Simulation summary

rhombohedral LiEu$_{2}$SbO$_{6}$ (R3) by PBEsol → energy to promote an f electron to empty band states (Hubbard-I limit) 8.6 eV